Simulation summary

compound & case & theory & remark & result \\
\hline
zinc oxide & palladium replacing zinc (PdZn), charge +1, 3 unpaired electrons & r²SCAN & - & off-center displacement of Pd 0.04 angstrom \\
a single Pd adatom at an A step (with a square microfacet) of Pt(111) & - & transition-state theory on r²SCAN+rVV10 with PBEsol's prefactor & this method missed its lab check on barriers; the slab's magnetism may be an artefact; the prefactor is assumed, and may be tenfold off & push-out rate per path for descending the step at 25 °C 63 s⁻¹; push-out rate per path for descending the step at 100 °C 8200 s⁻¹; push-out rate per path for descending the step at 250 °C 2.1e+06 s⁻¹; push-out rate per path for descending the step at 400 °C 4.6e+07 s⁻¹ \\
Sb at the Σ13 (510)[001] symmetric tilt grain boundary in bcc Mo & one solute atom per 0.76 nm² & GGA-PBEsol & only its sign in r2SCAN was checked against measurements & change in ideal work of separation per segregant atom, Rice-Wang thermodynamic model, segregant remaining at its as-fractured site (negative if embrittling) -1.91 eV \\
layered hexagonal phase of ZnO with a calcium cation fraction of 16.7%, constrained to stay flat & stress-free, one quasi-random Zn40Ca8O48 cell & GGA-PBEsol & the same calculation in HSE06 missed its lab check & calculated electronic band gap (counting any defect levels) 1.22 eV \\